Computed values

Compound; Space group; System; Functional; Remark; Result
VTeI; P21/m; sheet, 1 layer; rSCAN; -; net moment 0.67 μB per atom
Hf4 S4 Se1 Te3; P3m1, No. 156; bromine substitutional on sulfur (site 2 of 4), 1-in-12 replacement; HSE12s; -; density of states within about 0.4 eV of the Fermi level 0.257 states/eV per atom
Cd8 S7 Se1 Te2 Zn2; C2, No. 5; -; SevenNet-0 (machine-learned potential); -; energy of formation -0.61 eV per atom
Br1 H8 I1 N2; P4mm, No. 99; -; vdW-DF2; -; volume 13.5 Å³ per atom
Au5 Ga1 Sc6; Cmmm, No. 65; -; r2SCAN+SOC; -; density of states within about 0.4 eV of the Fermi level 0.627 states/eV per atom
Fe1 La2 O6 Sn1; R-3, No. 148; neutral antisite iron on the lanthanum sublattice, 40-atom supercell, elemental reference states; SOGGA11; "not the ground state; doubtful: it includes the strain energy of another functional's geometry"; defect formation energy 5.55 eV
MgZnSnHgTe4; C2; -; PBEsol; -; "density 5.472 g/cm³; mean distance to the nearest neighbour 2.743 Å; mean distance from Hg to its 4 nearest neighbours 2.832 Å; mean distance from Sn to its 4 nearest neighbours 3.051 Å"
Te4 Ti5; I4/m, No. 87; bromine substitutional on tellurium, 1-in-12 replacement; HSE06; doubtful: it includes the strain energy of another functional's geometry; substitution energy 0.66 eV